* NiCuAl3 in P-3m1, No. 164, on the lattice of PtCuAl3: DFT-PBE D(E) averaged from about 0.2 eV below to about 0.2 eV above EF 0.205 states/eV per atom